formula	symmetry	theory	d ln M/d ln V	bulk modulus [GPa]	experiment
FeRhIr2	I-4m2	r²SCAN	0.72	288	-
Ni3Ag5	Cmmm	r²SCAN	3.38	127	-
rhombohedral V7W	No. 166	r²SCAN	11.2	176	-
monoclinic Y5Zn	No. 12	r²SCAN	1.90	42.6	-
hexagonal Ba3YbRu2O9	No. 194	r²SCAN	0.20	125	-
SrMnSi	P4/nmm	r²SCAN	0.27	46.1	-
Sc6MnGa5	Immm	r²SCAN	0.72	79.0	-
tetragonal MnCoZnGa	No. 121	r²SCAN	0.91	123	-
hexagonal CaMn6As4	No. 187	r²SCAN	0.58	65.2	-
orthorhombic Ce3B2N4	No. 71	r²SCAN	5.62	134	-
tetragonal EuNi9In2	No. 127	r²SCAN	0.69	143	-
tetragonal Ta5CrMn4	No. 123	r²SCAN	4.70	241	-
cubic WFe4Ir	No. 216	r²SCAN	1.16	227	-
CrFeRuGe	F-43m	r²SCAN	3.22	207	-
orthorhombic Ti2PdPt3	No. 65	r²SCAN	0.57	223	-
Pd	-	r²SCAN	0.55	183	bulk modulus = 189 GPa (fcc, 293 K, adiabatic)